Simulation summary

Compound & Symmetry & Case & Theory & Remark & Result \\
\hline
CaTi2O5 & Pmmn & electrons & r2SCAN + spin-orbit coupling & - & Seebeck coefficient at 300 K (doping 1e+18 per cm³) -593 μV/K; Seebeck coefficient at 300 K (doping 1e+19 per cm³) -395 μV/K; Seebeck coefficient at 300 K (doping 1e+20 per cm³) -206 μV/K; Seebeck coefficient at 300 K (doping 1e+21 per cm³) -54 μV/K \\
Cu4HfS4 & I-42m & - & r2SCAN & - & formation energy -0.7 eV per atom \\
CoCaOS & P6$_3$mc & - & r2SCAN and HSE06 & - & electronic permittivity 4.72; ionic permittivity 4.86; refractive index 2.17; birefringence 0.173; reflectance below the gap 0.137; electronic polarisability 8.79 Å³ per formula unit \\
AlCuTeSe & I2$_1$2$_1$2$_1$ & - & r2SCAN & - & powder d 8.93 pm/V; largest d with pump and harmonic polarised alike 12.2 pm/V; Miller ratio 0.028 pm/V \\
Bi$_2$Mg$_2$Ba & P-3m1 & - & r2SCAN + spin-orbit coupling & The undoped crystal's own electrons and holes change the coefficient by 10 μV/K or more up to 10¹⁸ per cm³ at 600 K and up to 10¹⁹ at 900 K, and the second set's often at heavier doping and lower temperature too. Those values hang on the gap, and on giving electrons and holes the same relaxation time. r2SCAN usually makes a gap too narrow. HSE06 gives these bands a gap of 0.50 eV & undoped conductivity over relaxation time (a, 300 K) 0.00016 ×10¹⁸ per Ω m s; undoped conductivity over relaxation time (a, 600 K) 0.061 ×10¹⁸ per Ω m s; undoped conductivity over relaxation time (a, 900 K) 0.58 ×10¹⁸ per Ω m s; undoped conductivity over relaxation time (c, 300 K) 5.8e-05 ×10¹⁸ per Ω m s; undoped conductivity over relaxation time (c, 600 K) 0.027 ×10¹⁸ per Ω m s; undoped conductivity over relaxation time (c, 900 K) 0.27 ×10¹⁸ per Ω m s \\
LiEuS$_2$O$_8$ & P-4n2 & - & HSE06 & - & electronic permittivity 2.45; refractive index 1.57; birefringence 0.036; reflectance below the gap 0.049; electronic polarisability 13.8 Å³ per formula unit \\
NbBaSbO$_6$ & P-31c & temp. 600 K & r2SCAN & - & frequency below which heat is carried in 100 nm grains (50%) 63 cm-1; frequency below which heat is carried in 100 nm grains (90%) 282 cm-1 \\
Li$_2$C$_2$N$_8$·2H$_2$O & P-1 & - & r2SCAN+rVV10 & - & mean phonon frequency (Li) 419 cm-1; mean phonon frequency (C) 961 cm-1; mean phonon frequency (O) 400 cm-1; mean phonon frequency (N) 723 cm-1; mean phonon frequency (H) 1691 cm-1 \\
VLa$_3$O$_6$ & Cmc2$_1$ & - & r2SCAN+U and HSE06 & - & elastic constant (C11) 186 GPa; elastic constant (C12) 71.6 GPa; elastic constant (C13) 88.7 GPa; elastic constant (C22) 182 GPa; elastic constant (C23) 86.5 GPa; elastic constant (C33) 234 GPa \\
Ag$_2$KSbS$_4$ & I-42m & holes in the valence band & r2SCAN + spin-orbit coupling & The undoped crystal's own electrons and holes change the coefficient by 10 μV/K or more up to 10¹⁹ per cm³ at 900 K, and the second set's often at heavier doping and lower temperature too. Those values hang on the gap, and on giving electrons and holes the same relaxation time. r2SCAN usually makes a gap too narrow. HSE06 gives these bands a gap of 1.28 eV & Seebeck coefficient at 900 K (doping 1e+18 per cm³) 129 μV/K; Seebeck coefficient at 900 K (doping 1e+19 per cm³) 389 μV/K; Seebeck coefficient at 900 K (doping 1e+20 per cm³) 223 μV/K; Seebeck coefficient at 900 K (doping 1e+21 per cm³) 113 μV/K \\
Ca2InAlS5 & Cmc21 & - & r2SCAN & signs depend on the cell's orientation & ions' part of the Pockels coefficient (r23) 2.77 pm/V; ions' part of the Pockels coefficient (r13) 0.84 pm/V; ions' part of the Pockels coefficient (r33) 0.65 pm/V; ions' part of the Pockels coefficient (r51) -0.23 pm/V; ions' part of the Pockels coefficient (r42) 0.12 pm/V \\
VTl$_3$Se$_4$ & I-43m & conduction electrons & r2SCAN + spin-orbit coupling & - & Seebeck coefficient at 300 K (doping 1e+18 per cm³) -720 μV/K; Seebeck coefficient at 300 K (doping 1e+19 per cm³) -522 μV/K; Seebeck coefficient at 300 K (doping 1e+20 per cm³) -326 μV/K; Seebeck coefficient at 300 K (doping 1e+21 per cm³) -145 μV/K \\